DFT results

| Compound | System | Functional | Remark | Result |
|---|---|---|---|---|
| (Mg, Zr)-codoped w-AlN with Mg on 16.7% and Zr on 16.7% of cation sites | stress-free, one Al32Mg8Zr8N48 SQS, most favourable unconstrained ferroelectric reversal path identified in a cell of 48 f.u. | r2SCAN+rVV10 | - | volume per cation at the transition state 23.17 Å³; c/a ratio at the transition state 1.542; calculated band gap (at the transition state) 2.19 eV |
| Pbca-Hf0.5Zr0.5O2 (antipolar orthorhombic polymorph) | in-plane lattice fixed to the polar phase's (001) plane at +2% biaxial strain, most stable orientation of this phase, one Hf16Zr16O64 special quasirandom structure | r2SCAN+rVV10 | - | average volume per cation 33.96 Å³; mean biaxial stress (tension positive) 7.7 GPa |
| (Be, Hf)-codoped w-AlN with Be on 16.7% and Hf on 16.7% of cation sites | zero stress, one Al32Be8Hf8N48 SQS supercell, coherent switching path through the planar layered-hexagonal structure | r2SCAN+rVV10 | - | volume per cation at the transition state 20.44 Å³; c/a ratio at the transition state 1.307; calculated band gap (at the transition state) 1.14 eV |
| polar orthorhombic ZrO2 (space group 29) with cation-site Al at 6.25% and compensating O vacancies on 1.56% of the O sublattice | in-plane lattice fixed to the polar phase's (111) plane at 0% biaxial strain, most stable orientation of this phase, one Zr30Al2O63 special quasirandom structure | r2SCAN+rVV10 | - | average volume per cation 33.59 Å³; mean biaxial stress (tension positive) -0.2 GPa |
| gadolinium- and titanium-doped HfO2 in the nonpolar Pbcn o-phase (12.5% and 6.25% of cation sites, respectively) with a compensating oxygen deficiency of 3.12% of the O sites | fully relaxed Hf26Gd4Ti2O62 supercell, one special quasi-random structure | r2SCAN+rVV10 | - | average volume per cation 36.97 Å³ |
| polar orthorhombic ZrO2 (space group 29) with a cation-site Ge fraction of 6.25% | (001)-oriented film at -3% epitaxial strain, biaxial, one Zr30Ge2O64 special quasirandom structure, uniform switching in which polar layers become spacers and vice versa | r2SCAN+rVV10 | - | volume per cation at the transition state 32.42 Å³; calculated band gap (at the transition state) 4.36 eV |
| polar orthorhombic HfO2 (space group 29) with cation-site Sc at 6.25% and compensating O vacancies on 1.56% of the O sublattice | (111) epitaxial film, -1% biaxial strain, alloy modeled by one Hf30Sc2O63 SQS | r2SCAN+rVV10 | - | average volume per cation 32.76 Å³; mean polar off-site displacement of the anion sublattice from fluorite 0.279 angstrom; mean biaxial stress (tension positive) -4.0 GPa |
| tetragonal (P42/nmc) HfO2 with Ce on 6.25% of the cation sites | clamped to the polar phase's (111) plane at -1% biaxial strain, in its own lowest orientation, one quasi-random Hf30Ce2O64 cell | r2SCAN+rVV10 | the tetragonal cell is distorted, and is tetragonal only on average | average volume per cation 34.75 Å³; mean biaxial stress (tension positive) 1.2 GPa |
| Al:HfO2 in the antipolar Pbca phase, 6.25 cation% Al, with compensating V_O on 1.56% of O sites | in-plane lattice fixed to the polar phase's (001) plane at +1% biaxial strain, most stable orientation of this phase, one Hf30Al2O63 special quasirandom structure | r2SCAN+rVV10 | - | average volume per cation 32.86 Å³; mean biaxial stress (tension positive) 4.4 GPa |
| layered hexagonal (held flat) AlN with Yb on 33.3% of the cation sites | stress-free, one quasi-random Al32Yb16N48 cell | r2SCAN+rVV10 | - | average volume per cation 23.62 Å³; axial ratio c/a 1.283 |
| polar orthorhombic ZrO2 (space group 29) with a cation-site Si fraction of 3.12% | fully relaxed, one Zr31SiO64 SQS, uniform switching through the tetragonal P4_2/nmc structure | r2SCAN+rVV10 | - | volume per cation at the transition state 34.01 Å³; calculated band gap (at the transition state) 4.46 eV |
| wurtzite-structure AlN with 25% of its cation sites occupied by B | stress-free, one Al36B12N48 SQS, most favourable unconstrained ferroelectric reversal path identified in a cell of 48 f.u. | r2SCAN+rVV10 | - | volume per cation at the transition state 18.85 Å³; c/a ratio at the transition state 1.633; calculated band gap (at the transition state) 4.28 eV |
| polar orthorhombic Hf0.5Zr0.5O2 (space group 29) with cation-site Cd at 9.38% and compensating O vacancies on 4.69% of the O sublattice | stress-free, one Zr15Hf14Cd3O61 SQS, most favourable unconstrained ferroelectric reversal path identified in a cell of 32 f.u. | r2SCAN+rVV10 | the polar phase is strongly distorted; a more distorted form of the stress-free polar phase is lower; the saddle is unconfirmed | volume per cation at the transition state 33.94 Å³; calculated band gap (at the transition state) 3.82 eV |
| ferroelectric Pca21-phase Hf0.5Zr0.5O2 with uncompensated V_O (1.56% of O sites) | (001) epitaxial film, -2% biaxial strain, alloy modeled by one Hf16Zr16O63 SQS | r2SCAN+rVV10 | - | average volume per cation 32.55 Å³; mean polar off-site displacement of the anion sublattice from fluorite 0.309 angstrom; mean biaxial stress (tension positive) -10.1 GPa |
| HfO2 in the polar orthorhombic Pca2_1 structure with Y replacing 6.25% of the cations and O vacancies on 1.56% (compensating) and 1.56% (uncompensated) of the O sites | fully relaxed, one Hf30Y2O62 SQS, uniform switching through the tetragonal P4_2/nmc structure | r2SCAN+rVV10 | - | volume per cation at the transition state 33.38 Å³; calculated band gap (at the transition state) 1.60 eV |
| zinc blende Al0.67Sc0.33N with Ti on 4.17% of the cation sites and C on 4.17% of the anion sites | stress-free, one quasi-random Al30Sc16Ti2C2N46 cell | r2SCAN+rVV10 | - | average volume per cation 23.52 Å³ |
| polar orthorhombic (space group No. 29) Hf0.5Zr0.5O2 co-substituted with Al (6.25% of cation sites) and Ga (6.25% of cation sites) plus compensating O-site vacancies (3.12% of O sites) | unstressed, one Hf14Zr14Al2Ga2O62 SQS, uniform polarization inversion, SA-type oxygen displacement across the cation planes, Pbcm structure on the path | r2SCAN+rVV10 | the polar phase is strongly distorted; includes an atom's hop to another site | volume per cation at the transition state 32.50 Å³; calculated band gap (at the transition state) 4.07 eV |
| wurtzite-structure AlN with 16.7% of its cation sites occupied by Ga | stress-free, one Al40Ga8N48 SQS, most favourable unconstrained ferroelectric reversal path identified in a cell of 48 f.u. | r2SCAN+rVV10 | - | volume per cation at the transition state 21.50 Å³; c/a ratio at the transition state 1.627; calculated band gap (at the transition state) 3.98 eV |
| wurtzite-structure GaN with 25% of its cation sites occupied by Sc | (0001)-oriented film at -1% biaxial strain, single Ga36Sc12N48 special quasirandom structure, lowest unconstrained polarization-switching path found for 48 formula units | r2SCAN+rVV10 | - | volume per cation at the transition state 24.15 Å³; c/a ratio at the transition state 1.649; calculated band gap (at the transition state) 2.63 eV |
| tetragonal (P42/nmc) HfO2 with Nb on 3.12% of the cation sites and N on 1.56% of the anion sites | stress-free, one quasi-random Hf31NbO63N cell | r2SCAN+rVV10 | - | average volume per cation 32.97 Å³ |
| polar orthorhombic Hf0.5Zr0.5O2 (space group 29) with cation-site Y at 6.25% and compensating O vacancies on 1.56% of the O sublattice | (001) epitaxial film, 0% biaxial strain, alloy modeled by one Hf15Zr15Y2O63 SQS | r2SCAN+rVV10 | - | average volume per cation 33.86 Å³; mean polar off-site displacement of the anion sublattice from fluorite 0.272 angstrom; mean biaxial stress (tension positive) 0.0 GPa |
| wurtzite-structure Al0.67Sc0.33N with 8.33% of its cation sites occupied by Y | (0001)-oriented film at +3% biaxial strain, single Al28Sc16Y4N48 special quasirandom structure, lowest unconstrained polarization-switching path found for 48 formula units | r2SCAN+rVV10 | - | volume per cation at the transition state 24.00 Å³; c/a ratio at the transition state 1.378; calculated band gap (at the transition state) 2.23 eV |
| Al0.75Sc0.25N, layered hexagonal, buckling suppressed by constraint, La dopant on 8.33% of cation sites | εxx = εyy = +1% referred to the wurtzite phase's (0001) plane, one SQS realization, Al32Sc12La4N48 | r2SCAN+rVV10 | - | average volume per cation 22.19 Å³; axial ratio c/a 1.394; mean biaxial stress (tension positive) -18.1 GPa |
| t-Hf0.5Zr0.5O2:Ca (P42/nmc) with 3.12% Ca on the cation sublattice and 1.56% charge-compensating V_O on the O sublattice | in-plane lattice fixed to the polar phase's (001) plane at -1% biaxial strain, most stable orientation of this phase, one Zr16Hf15CaO63 special quasirandom structure | r2SCAN+rVV10 | - | average volume per cation 33.07 Å³; mean biaxial stress (tension positive) -3.1 GPa |
| polar orthorhombic ZrO2 (space group 29) with a cation-site Ce fraction of 3.12% | stress-free cell, one SQS of composition Zr31CeO64, uniform +P to -P reversal, polar ↔ spacer layers | r2SCAN+rVV10 | - | volume per cation at the transition state 34.20 Å³; calculated band gap (at the transition state) 2.62 eV |
| polar orthorhombic HfO2 (space group 29) with cation-site Mg at 3.12% and compensating O vacancies on 1.56% of the O sublattice | (111)-oriented film at -1% biaxial strain, single Hf31MgO63 special quasirandom structure, lowest unconstrained polarization-switching path found for 32 formula units | r2SCAN+rVV10 | - | volume per cation at the transition state 33.30 Å³; calculated band gap (at the transition state) 4.51 eV |
| antipolar o-Hf0.5Zr0.5O2 (Pbca) with Ce substituted at 6.25% of the cation sites | in-plane lattice fixed to the polar phase's (001) plane at -1% biaxial strain, most stable orientation of this phase, one Hf15Zr15Ce2O64 special quasirandom structure | r2SCAN+rVV10 | - | average volume per cation 33.48 Å³; mean biaxial stress (tension positive) -3.2 GPa |
| AlN:Mg,Ta (33.3 and 16.7 cat%, respectively), layered hexagonal structure with the layers fixed flat | fully relaxed Al24Mg16Ta8N48 supercell, one special quasi-random structure | r2SCAN+rVV10 | - | average volume per cation 21.81 Å³; axial ratio c/a 1.229 |
| B3-type AlN with cation-site occupancies of 8.33% Mg and 8.33% Hf | fully relaxed Al40Mg4Hf4N48 supercell, one special quasi-random structure | r2SCAN+rVV10 | - | average volume per cation 21.86 Å³ |
| polar orthorhombic (Pca21) ZrO2 with Y on 6.25% of the cation sites and compensating vacancies on 1.56% of the O sites | (001) film at +1% biaxial strain, one quasi-random Zr30Y2O63 cell, uniform polarization reversal with oxygen crossing the cation planes, through Pbcm | r2SCAN+rVV10 | - | volume per cation at the transition state 33.77 Å³; calculated band gap (at the transition state) 3.51 eV |
| polar orthorhombic ZrO2 (space group 29) with cation-site Mg at 3.12% and compensating O vacancies on 1.56% of the O sublattice | (001) film, -1% biaxial strain, Zr31MgO63 SQS cell, homogeneous polarization switching via Pbcm with O crossing the cation planes | r2SCAN+rVV10 | - | volume per cation at the transition state 32.91 Å³; calculated band gap (at the transition state) 3.86 eV |
| t-HfO2:Sm (P42/nmc) with 12.5% Sm on the cation sublattice and 3.12% charge-compensating V_O on the O sublattice | fully relaxed Hf28Sm4O62 supercell, one special quasi-random structure | r2SCAN+rVV10 | the tetragonal cell is distorted, and is tetragonal only on average; nearer to cubic than to tetragonal | average volume per cation 33.71 Å³ |